Within DFT-PBEsol, gallium niobate [C2/m, no. 12] (-0.75% biaxial strain parallel to (001)) is found to have an energy relative to the unstrained cell of 1.515 meV/atom and a mean in-plane stress, positive in tension of -2.598 GPa.
KNa2CaH5 [Immm, no. 71] was studied in AM05, where its formation energy equals -0.20 eV per atom.
Within r2SCAN+rVV10, La2Ir2Ni [Immm] is found to have a formation energy of -0.59 eV per atom.
Ga4AlN2As3 [R3m, no. 160] (+0.5% biaxial strain parallel to (0001)) was studied in PET-OMat-S (machine-learned potential) (remark: without LO-TO splitting), where its highest zone-center phonon frequency equals 662 cm⁻¹.
Within mBEEF, Ti4V2CN5 [P3m1, no. 156] (remark: doubtful: it includes the strain energy of another functional's geometry) is found to have a formation energy of -1.31 eV per atom.
Within hybrid DFT (HSE06), ZnBiP [I212121, no. 24] (remark: without LO-TO splitting) is found to have a highest zone-center phonon frequency of 337 cm⁻¹.
RaS2 [C2/c, no. 15] was studied in DFT-PBEsol (remark: doubtful), where its mean electron effective mass equals 0.44 electron masses.
Within hybrid DFT (HSE06), SnSi2 [I-4m2, no. 119] (+1% biaxial strain parallel to (001)) is found to have a calculated smallest direct gap of 0.842 eV.